Computed values

When cubic HfNi5 in No. 216 is calculated with r²SCAN+rVV10, the average volume per atom is 11.9 Å3/atom.

When rhombohedral ordered In0.5Ga0.5Te in No. 166 is calculated with PBEsol, the average volume per atom is 26.8 Å3/atom.

We ran PBE on trigonal InGaNAs in No. 156 ((0001) biaxial strain, ε = +2.4%) and found that its N(E) within ~0.2 eV of E_F is 0.279 states/eV per atom and its Fermi-surface average of v_F is 3.831 10⁵ m/s.

When tetragonal AgInFe2Te4 in No. 121 (+1.5% (001) biaxial strain, out-of-plane dimension fixed) is calculated with PBEsol, the N(E) within ~0.2 eV of E_F is 0.906 states/eV per atom, the largest on-site spin moment is 2.870 μ_B, the strain energy per atom is 3.992 meV per atom and the mean in-plane normal stress in the tension-positive convention is 1.447 GPa.